First-principles data

polar dissociation of an isolated SnOBr2 molecule by electron impact to isomerized SnOBr⁺ and Br⁻ | ωB97M-V//ωB97X-D3(BJ) (remark: not checked against measurements) | reaction threshold energy from thermochemistry at 0 K 7.21 eV
gas-phase dissociative ionization e⁻ + ZrF4(py) → ZrF3(py) + F⁺ + 2 e⁻, py: pyridine | r2SCAN-D4//ωB97X-D3(BJ) (remark: not checked against measurements) | reaction threshold energy from thermochemistry at 0 K 23.87 eV
gas-phase dissociative ionization e⁻ + Ru(Me-amd)2(CO) → Ru(Me-amd)2⁺ + CO + 2 e⁻, Me-amd: N,N'-dimethylacetamidinato | r2SCAN-D4//ωB97X-D3(BJ) (remark: not checked against measurements; a ground state's spin is unsure) | reaction threshold energy from thermochemistry at 0 K 8.08 eV
gas-phase ion-pair formation e⁻ + Ru(acac)(cod) → Ru(cod)⁺ + acac⁻ + e⁻, acac: acetylacetonato, cod: 1,5-cyclooctadiene | r2SCAN-D4//ωB97X-D3(BJ) (remark: not checked against measurements) | reaction threshold energy from thermochemistry at 0 K 7.70 eV
SiBr + Br⁻ channel of DEA to gaseous SiBr2 | PBE0-D3(BJ)//ωB97X-D3(BJ) (remark: not checked against measurements) | reaction threshold energy from thermochemistry at 0 K 0.43 eV
C2H4⁺ + YCl3 + 2e⁻ fragmentation channel of gas-phase YCl3(C2H4) under electron impact | CCSD(T)//ωB97X-D3(BJ) (remark: not checked against measurements) | reaction threshold energy from thermochemistry at 0 K 11.28 eV
MoS2 + S⁻ channel of DEA to gaseous MoS3 | PBE0-D3(BJ)//ωB97X-D3(BJ) (remark: not checked against measurements) | reaction threshold energy from thermochemistry at 0 K 2.07 eV
gas-phase dissociative electron attachment e⁻ + Co(MeCp)H → CoH⁻ + MeCp | ωB97M-V//ωB97X-D3(BJ) (remark: not checked against measurements; a ground state's spin is unsure) | reaction threshold energy from thermochemistry at 0 K 2.61 eV
gas-phase electron-impact dissociative ionization e + SeHI → SeI⁺ + H + 2e | PBE0-D3(BJ)//ωB97X-D3(BJ) (remark: not checked against measurements) | reaction threshold energy from thermochemistry at 0 K 11.57 eV
gas-phase dissociative electron attachment e⁻ + NbO(OMe)3 → Nb(OMe)3 + O⁻ | r2SCAN-D4//ωB97X-D3(BJ) (remark: not checked against measurements) | reaction threshold energy from thermochemistry at 0 K 6.53 eV
gas-phase electron-impact dissociative ionization SiCl3(OAc) + e⁻ → Cl⁺ + SiCl2(OAc) + 2e⁻ | B2GP-PLYP-D3(BJ)//ωB97X-D3(BJ) (remark: not checked against measurements) | reaction threshold energy from thermochemistry at 0 K 17.58 eV
gas-phase dissociative ionization e⁻ + SnMe3(dmp) → SnMe3⁺ + dmp + 2 e⁻, dmp: 3-dimethylaminopropyl | B2GP-PLYP-D3(BJ)//ωB97X-D3(BJ) (remark: not checked against measurements) | reaction threshold energy from thermochemistry at 0 K 9.22 eV
gas-phase dissociative ionization e⁻ + AlH(SiMe3) → AlH + SiMe3⁺ + 2 e⁻ | B2GP-PLYP-D3(BJ)//ωB97X-D3(BJ) (remark: not checked against measurements) | reaction threshold energy from thermochemistry at 0 K 7.70 eV
gas-phase dissociative ionization e⁻ + SeH(NHMe) → Se(NHMe)⁺ + H + 2 e⁻ | CCSD(T)//ωB97X-D3(BJ) (remark: not checked against measurements) | reaction threshold energy from thermochemistry at 0 K 10.75 eV
the gas-phase dissociative electron attachment e⁻ + Si(vinyl)F → SiF⁻ + C2H3 | ωB97M-V//ωB97X-D3(BJ) (remark: not checked against measurements) | reaction threshold energy from thermochemistry at 0 K 2.98 eV
the gas-phase dissociative ionization e⁻ + HfCl2(OH) → HfCl2⁺ + OH + 2 e⁻ | B2GP-PLYP-D3(BJ)//ωB97X-D3(BJ) (remark: not checked against measurements) | reaction threshold energy from thermochemistry at 0 K 13.19 eV
gas-phase electron-impact dissociative ionization GeHFCl + e⁻ → F⁺ + GeHCl + 2e⁻ | ωB97M-V//ωB97X-D3(BJ) (remark: not checked against measurements) | reaction threshold energy from thermochemistry at 0 K 21.19 eV
gas-phase electron-impact dissociative ionization AsHF2 + e⁻ → F⁺ + AsHF + 2e⁻ | CCSD(T)//ωB97X-D3(BJ) (remark: not checked against measurements) | reaction threshold energy from thermochemistry at 0 K 21.98 eV
gas-phase ion-pair formation e⁻ + AuMe(PMe3) → Au(PMe3)⁺ + CH3⁻ + e⁻ | r2SCAN-D4//ωB97X-D3(BJ) (remark: not checked against measurements) | reaction threshold energy from thermochemistry at 0 K 8.85 eV
the gas-phase ion-pair formation e⁻ + Nb(vinyl)Cl4 → NbCl4⁻ + C2H3⁺ + e⁻ | B2GP-PLYP-D3(BJ)//ωB97X-D3(BJ) (remark: not checked against measurements) | reaction threshold energy from thermochemistry at 0 K 8.24 eV
WOS + S⁻ channel of DEA to gaseous WOS2 | B2GP-PLYP-D3(BJ)//ωB97X-D3(BJ) (remark: not checked against measurements; a ground state's spin is unsure) | reaction threshold energy from thermochemistry at 0 K 2.93 eV
gas-phase dissociative electron attachment e⁻ + ZnCp2 → ZnCp + Cp⁻ | ωB97M-V//ωB97X-D3(BJ) (remark: not checked against measurements) | reaction threshold energy from thermochemistry at 0 K 0.72 eV
gas-phase dissociative electron attachment e⁻ + InMe(hfac) → InMe⁻ + hfac, hfac: hexafluoroacetylacetonato | r2SCAN-D4//ωB97X-D3(BJ) (remark: not checked against measurements) | reaction threshold energy from thermochemistry at 0 K 2.61 eV
gas-phase reaction of Bi(SiH3) with a free electron to produce Bi and the SiH3⁻ anion | r2SCAN-D4//ωB97X-D3(BJ) (remark: not checked against measurements) | reaction threshold energy from thermochemistry at 0 K 0.67 eV